According to optB88-vdW//rev-vdW-DF2, RhCl on the (211) surface of rhodium (remark: the same calculation in rev-vdW-DF2 missed its lab check) has a ΔEf (vs. Rh(s), HCl(g), H2(g)) of -1.20 eV. According to HSE06 ΔSCF on r²SCAN geometries, an O atom (neighbours In at 2.11 Å (which has 6 O), In at 2.16 Å (6 O), In at 2.17 Å (6 O), In at 2.21 Å (6 O)) in amorphous InGaZnO4 with a low mass density of 5.53 g cm⁻³ (defect-free, quenched sample 6) (remark: not checked against measurements; a learned potential made the glass) has an O 1s core-level binding energy shift relative to the O average in the defect-free film of -0.11 eV. According to scalar-relativistic r²SCAN, an isolated system of one neutral arsenic atom and one neutral barium atom (lowest electronic state found) has a HOMO energy at 0.7 Å of -2.10 eV, a HOMO energy at 0.8 Å of -3.00 eV, a HOMO energy at 0.9 Å of -2.86 eV, a HOMO energy at 1 Å of -2.70 eV, a HOMO energy at 1.1 Å of -2.38 eV and a HOMO energy at 1.2 Å of -2.07 eV. At the rev-vdW-DF2 level, the reaction NH2NH* → NH2* + NH* on Cu(111) shows a r‡(N–N), breaking bond of 2.09 Å, an imaginary frequency of the transition state (magnitude, rigid slab) of 419 1/cm, a net Bader charge of the adsorbate at the transition state of -0.71 e and a zero-point energy correction to the forward activation energy of -0.15 eV. According to HSE06, an O vacancy holding one H (charge 0; as H on metal; the missing O was bonded to 2 Ga and 2 Zn; nearest metals Zn at 1.9 Å, Ga at 2.1 Å, Ga at 2.1 Å, Zn at 2.3 Å and Zn at 3.2 Å) in amorphous Ga-Zn oxide (Ga:Zn = 1:1) (remark: not checked against measurements; a learned potential made the glass) has an energy relative to the average of the two neighboring charge states (positive if this form is never stable) of 1.12 eV. According to r²SCAN+rVV10 on r²SCAN geometries, the recoil ejection of Si(OH)2 from the surface of α-quartz SiO2(0001) with 9.7 geminal silanols per nm² (kick along the outward normal to the group Si(OH)2 as a whole, which has 2 Si-O bonds to the surface and whose Si lies 1.00 Å below the highest atom, 1.44 nm² cell at 0 K) (remark: not checked against measurements) has a ΔE for removal of neutral Si(OH)2 to infinity (all atoms frozen) of 12.28 eV. According to r²SCAN with semicore states, an O atom (bonded to 3 In at 2.05 to 2.16 Å) in In2O3 (amorphous) (defect-free, quenched sample 3) (remark: such values missed their lab check; a learned potential made the glass) has a C_Q (e²qQ/h) of ¹⁷O of 5.59 MHz. At the r²SCAN+rVV10 level, a SrTiO3–LaScO3 perovskite superlattice with (111) orientation (1 and 1 cation planes in turn, stress-free, space group Pc) (remark: not checked against measurements) shows an average Ti bond length of 1.962 Å, a shortest bond distance involving titanium of 1.942 Å, an ECoN(Ti) of 6, a maximum Ti displacement from the ideal position of 0.02 Å and a maximum O displacement from the ideal position of 0.46 Å. According to transition-state theory on HSE06-D3(BJ)//r²SCAN+rVV10, MoO2Cl2 adsorbed on a full inhibitor layer of butylphosphonic acid (bound by BuPO3H2 + OH* → PC4H10O3* + H2O; 3.4 per nm²), less one molecule per cell, on amorphous MoO3, OH coverage 4.1 nm⁻² (native MoOx model) (1.46 nm² cell, gas at 10 Pa) (remark: not checked against measurements; one patch of a glass that a learned potential made; the reference layer relaxed to a lower form; with estimated vibrations) has a log10 θeq of the intact molecule at 400 °C, neglecting reactions of -8.0. According to r²SCAN+rVV10, a shorted capacitor of wurtzite Zn0.67Mg0.33O (0001) between Al(111) electrodes (8 cation planes thick, ordered alloy with zigzag chains of the rarer cation, fcc Al strained to fit the film, single domain) (remark: not checked against measurements; an electrode reconstructed; an interface reacted; carriers spilled into the film in r2SCAN+rVV10, so barriers and fields reflect a pinned band edge, not the interface) has an out-of-plane electric field Ez inside the film (negative if antiparallel to P) of -0.1 MV/cm. According to rev-vdW-DF2, Al(C2H5)3* on Al/Ni-terminated NiAl(110) precovered with 6.4 Cl*/nm² (0.94 nm² cell) (remark: this method missed its lab check on clean surfaces; the layer rearranges into a higher form than its reference, and a lower one may exist; it may split as it lands; the search may have missed a lower arrangement of the layer) has an energy of adsorption (negative = exothermic) of -0.77 eV. At the RPBE-D3//r²SCAN+rVV10 level, SO2/Si(100)-(2×1) with OH and H on opposite ends of each dimer and every OH on the same side of the row (coverage 0.85 per nm², intact) (remark: not checked against measurements; at best metastable, as a reacted form is lower in r2SCAN+rVV10) shows an adsorption energy, defined as E(adsorbate/surface) − E(surface) − E(free adsorbate) of -0.41 eV. According to r²SCAN on HSE06 geometries, interstitial Au in monoclinic HfO2 in P21/c (charge 0, spin 1/2, about C1 symmetry, nucleus: O with 3 Hf at 2.03 to 2.16 Å, 2.71 Å from the atom with the most spin) (remark: this charge is never the stable one) has a ¹⁷O quadrupolar coupling constant CQ of -0.81 MHz and an atomic spin population (Voronoi partitioning) of 0.057 electrons. At the ωB97M-V/SMD//B3LYP-D4 with no outer waters level, [TeO2F3(OH)]²⁻(aq) (octahedral, singlet) shows a Te partial atomic charge (IAO) of 2.83 e, a mean IAO charge of the coordinated fluorine atoms of -0.68 e, a mean intrinsic atomic orbital (IAO) charge per oxo group of -1.13 e, an IAO charge on the hydroxide ligand of -0.54 e and a charge of the most positive hydrogen atom in the intrinsic atomic orbital basis of 0.402 e. According to harmonic transition-state theory on rev-vdW-DF2, dissociation of adsorbed SiH2SiH2 into 2 adsorbed SiH2 on the Si-terminated TaSi2(10-12) surface (remark: this method missed its lab check on barriers) has a log10 of the backward rate constant in site⁻¹ s⁻¹ at 300 °C and unit coverages of 8.8. At the DLPNO-CCSD(T)/CBS//B3LYP-D4 plus ωB97M-V/SMD solvation level, OH⁻ attack on SiH2(GeH3)–H (molecular model of SiGe) in water with rupture of the Si–H bond (3 further explicit waters, etchant at 1 mol/L, associative path) (remark: this method missed its lab check) shows a Gibbs free energy of the reactant complex relative to the separated reactants at 25 °C of 30.7 kJ/mol, a Gibbs free energy of the first transition state (Si-O bond formation) relative to the separated reactants at 25 °C of 57.8 kJ/mol, a Gibbs free energy of the first intermediate (adduct) relative to the separated reactants at 25 °C of 22.4 kJ/mol, a free energy of the second transition state (Si–H bond breaking) relative to the isolated reactants at 25 °C of 75.9 kJ/mol, a Gibbs free energy of the second intermediate (bond cleaved, new group on the central atom) relative to the separated reactants at 25 °C of 60.1 kJ/mol and a relative free energy of the product complex (PC) at 25 °C, with the sum of the isolated reactants set to zero of -65.5 kJ/mol. According to r2SCAN, polar orthorhombic (Pca21) Hf0.5Zr0.5O2 with Ga on 6.25% of the cation sites and compensating vacancies on 1.56% of the O sites ((001) film at -2% biaxial strain, one quasi-random Hf15Zr15Ga2O63 cell, single domain, axis 1 the long one and 3 along the polarization as counted from fluorite) (remark: not checked against measurements) has a C44 of 78 GPa, a C55 of 78 GPa and a C66 of 123 GPa. According to ωB97M-V//ωB97X-D3(BJ), gaseous c-Si6H12 (name: cyclohexasilane) (remark: not checked against measurements) has a first VDE of the corresponding monoanion of 1.15 eV. At the ωB97M-V//r²SCAN+rVV10 level, the reaction Hf(CH3)2* + F* + CH4(g) → Hf(CH3)3* + HF(g) at a top Hf atom (originally bonded to 6 F) on amorphous-phase HfOF2 (1.39 nm² cell) (remark: not checked against measurements; one site of one small amorphous model) shows a ligand-uptake reaction energy of 2.64 eV. According to r²SCAN with HSE06 band edges, Zr-site Ru (Ru_Zr) in ferroelectric orthorhombic zirconia (in the growth that favours it most, with chemical potentials relative to the elements of 0 eV for Ru and -7.6 eV for Zr) (remark: not checked against measurements) has a defect formation energy ΔHD,q (q = +3, EF = EV) of -2.23 eV, a defect formation energy ΔHD,q (q = +2, EF = EV) of -1.72 eV, a defect formation energy ΔHD,q (q = +1, EF = EV) of -0.75 eV, a defect formation energy ΔHD,q (q = 0, EF = EV) of 1.46 eV, a defect formation energy ΔHD,q (q = -1, EF = EV) of 4.32 eV and a defect formation energy ΔHD,q (q = -2, EF = EV) of 8.08 eV. At the RPBE//r²SCAN+rVV10 level, the reaction Zr(hfac)2* + F* + Hhfac(g) → Zr(hfac)3* + HF(g) at a top Zr atom (originally bonded to already come out onto the surface, 6.4 Å from its site, and has 6 F) on fluorinated (-111)-oriented slab of monoclinic ZrO2 with 18.0 × 10¹⁴ fluorine atoms per cm² (in a rebuilt form of the surface, 1.33 nm² cell) (remark: not checked against measurements; crowded by its periodic images; the surface has many rebuilt forms, and lower ones may exist; the surface is metastable, as it has a lower form) shows a ligand-uptake reaction energy of 1.09 eV. According to LDA, wurtzite GaN with La on 16.7% of the cation sites ((0001) film at -2% biaxial strain, one quasi-random Ga40La8N48 cell, uniform polarization reversal through the layered hexagonal structure) (remark: not checked against measurements) has an activation barrier for ferroelectric switching of 473.8 meV per formula unit, an energy difference between the reversed and initial states at fixed dopant positions of 11.6 meV per formula unit and a Ps along c (ΔP/2) of 131.4 μC cm⁻². At the r²SCAN+rVV10 on r²SCAN geometries level, an extra Ca atom in amorphous silicon oxycarbide with 9% C and no H (Fermi level at mid-gap) (remark: not checked against measurements; the glass is a bond-switching model) shows a thermodynamically stable charge state of 2 e. At the r²SCAN+rVV10 level, the reaction In(OCH3)2* + F* → In vacancy + InF(OCH3)2(g) at a top In atom (originally bonded to 6 F) on InF3(01-12) (1.17 nm² cell) (remark: not checked against measurements) shows an E_des of the etch product of 5.33 eV.